Simulation summary

We ran r2SCAN+rVV10 on K4Pr3NpS8 [R-3m] and found that its formation enthalpy is -2.09 eV/atom.